DFT results

Calculations on MoPd4 (No. 87) (+1% biaxial strain in the (001) plane) with SevenNet-l3i5 (machine-learned potential) yield an average volume per atom of 15.2 Å3/atom.

With PET-OMat-S (machine-learned potential), we obtain for MgMnNi2C (P4/mmm) (remark: not the ground state) an average volume per atom of 11.2 Å3/atom.

Calculations on FeAuF6 (No. 148) with PBE0 yield an average volume per atom of 14.4 Å3/atom.

With DFT (PBEsol), we obtain for AgAuCuZn (Pmmm) an average volume per atom of 14.6 Å3/atom.

With r2SCAN meta-GGA, we obtain for CsCl-type RuSi (Pm-3m) an average volume per atom of 12.4 Å3/atom.

Calculations on LaSc2NO2 (No. 164) with HISS yield an average volume per atom of 12.8 Å3/atom.

Calculations on Ba2CdO3 (No. 164) with DFT-LDA yield an average volume per atom of 17.3 Å3/atom.

Calculations on CsBeBr3 (No. 36) with HSE06 hybrid DFT yield an average volume per atom of 36.4 Å3/atom.

Calculations on CsKPdCl4 (No. 47) (-3% biaxial strain in the (001) plane) with DFT (PBEsol) yield an average volume per atom of 31.0 Å3/atom.

With r2SCAN meta-GGA, we obtain for LaTi2GaC (No. 123) an average volume per atom of 19.1 Å3/atom.

Calculations on Ag7Si (No. 225) with TM yield an average volume per atom of 16.4 Å3/atom.

Calculations on LiVCoAl (No. 216) (-1.2% biaxial strain in the (001) plane) with HSE06 hybrid DFT yield an average volume per atom of 11.3 Å3/atom.